Computed values

When the reaction Al(C2H5)2(Cp)* → Al(C2H5)(Cp)* + C2H5* on Al/Cu-terminated θ-CuAl2(101) is calculated with rev-vdW-DF2 (remark: this method puts whole depositions too far uphill), the reaction energy with each species adsorbed separately is -0.15 eV.

When an O atom (bonded to 3 Ga; 3.68 Å from the defect) at interstitial H (charge -1; as a hydroxyl; nearest metals Ga at 2.5 Å, In at 2.7 Å, Ga at 2.8 Å, Ga at 3.0 Å and In at 3.1 Å) in In-Ga-O in the amorphous phase (In:Ga at. ratio 1:2) is calculated with LAK on r²SCAN geometries (remark: such values missed their lab check; a learned potential made the glass; metals trap two of the electrons, and in HSE06 such forms are almost never as stable as charge +1), the oxygen-17 quadrupolar coupling C_Q is 5.61 MHz.

When Si at the coincidence interface of Rh(111) with TiN(001) (most stable site, one solute atom per 1.00 nm², matched at 16:11 surface cells, rotated by 4.3°, TiN strained by 2.4% and -0.8%) is calculated with DFT (r2SCAN) (remark: an idealized interface, with no sites tried inside the TiN), the shortest Si-Rh distance from the solute is 2.43 Å, the shortest Si-Ti distance from the solute is 2.88 Å, the shortest Si-N distance from the solute is 3.25 Å, the Bader partial charge of the Si impurity atom is 0.64 e and the Voronoi atomic volume of segregated Si is 13.3 Å^3.

We ran rev-vdW-DF2 on a bilayer of GaSe-type Ga2SeTe (Se-Ga-Ga-Te from the bottom) on SnSe2 in AbC BaaB stacking (sites lettered from the bottom, anions in capitals, strained to a common lattice) (remark: not checked against measurements; rough, as the gap is nearly or fully closed) and found that its theoretical band gap E_g is 0.0 eV.

When the band of the C-H stretch of CH3 bonded to Ru and Si (the higher in wavenumber of 2 such; 2 modes per cell) at the reacting site before the step SiMe3* → SiMe2* + Me* (earlier: SiMe3(NMe2) dissociates at its bond to NMe2) on bare Ru(0001) (1.0 nm² cell) is calculated with r²SCAN+rVV10 (remark: not checked against measurements), the integrated IR absorption intensity per cell, polarised along the surface normal is 10 km/mol.

We ran DFT (r2SCAN) on an In atom (neighbours O at 2.12, 2.14, 2.16, 2.18, 2.19 and 2.19 Å; nearest metal Ga at 2.95 Å) in non-crystalline In–Ga–Zn oxide with [In]:[Ga]:[Zn] = 3:2:1 (sample 3, generated by quenching, no defect introduced) (remark: not checked against measurements; a learned potential made the glass) and found that its initial-state indium 1s core-electron binding energy minus its mean value in the film without defects is -0.57 eV.

When ZrN (Fm-3m) (under (111)[-1-12] shear, all other stress components relaxed) is calculated with DFT (r2SCAN), the ρv² of the slowest elastic wave under 14% shear strain is 79.5 GPa and the ρv² of the slowest elastic wave under 17.5% shear strain is 57.6 GPa.

When an individual W adatom at the Re(0001) B-step with triangular microfacets is calculated with transition-state theory on r²SCAN+rVV10 (remark: this method missed its lab check on barriers; the prefactor is assumed, and may be tenfold off), the exchange rate per path for step descent at 25 °C is 0.0025 s⁻¹, the exchange rate per path for step descent at 100 °C is 2.5 s⁻¹, the exchange rate per path for step descent at 250 °C is 6500 s⁻¹ and the exchange rate per path for step descent at 400 °C is 520000 s⁻¹.

We ran HSE06 on r²SCAN+rVV10 geometries on Y-substituted polar orthorhombic Hf0.5Zr0.5O2 with Y on 12.5% of cation sites and 3.12% of the O sites vacant to compensate it (polar-phase (001) in-plane lattice, ε_∥ = 0%, this phase in its lowest-energy epitaxial orientation, single quasirandom Hf14Zr14Y4O62 supercell) (remark: not checked against measurements) and found that its theoretical band gap E_g (counting any defect levels) is 5.3 eV.

We ran DD-r²SCAN on the N_O defect in zircon (ZrSiO4) (spin-polarized, total moment 1 μB at charge state +2 and 0 μB at charge state +1, not the lowest-energy structure but a metastable one at charge state +2) (remark: one charge is never the lowest (negative U); the same atoms are lower as another defect; such values missed their lab check) and found that its emission linewidth at 0 K for electron capture by the +2 charge state is 0.68 eV.

We ran r²SCAN ΔSCF on r²SCAN+rVV10 geometries on an S atom (in F4S; bonded to 4 F) of reacted SF6 (split into F4S (on La) and 2 × F (on La)) on bare hexagonal La2O3(0001) (coverage 0.83 per nm²) (remark: not checked against measurements; other products may be lower; a little less sure, as it converged slowly) and found that its shift in S 2p3/2 core ionisation energy relative to sulfur attached to 6 F in SF6 gas is -5.55 eV and its S 2p3/2 BE shift due to final-state effects, referenced to S with 6 bonded F neighbors in SF6 vapor is -1.92 eV.

We ran RPBE//r²SCAN+rVV10 on the reaction N-H* + Y(MeCp)3 → N-Y(MeCp)2* + MeCpH (first ligand exchange) on β-Si3N4(0001) with 6.0 NH2 and 6.0 NH per nm² (1.50 nm² cell) (remark: r2SCAN+rVV10 missed its lab check on barriers) and found that its ΔE‡ relative to the adsorbed reactants is 1.89 eV, its ΔE‡ relative to separated reactants is 2.77 eV, its reverse barrier from the adsorbed products is 1.06 eV and its overall energy barrier including desorption (largest rise from any state to a subsequent one) is 2.77 eV.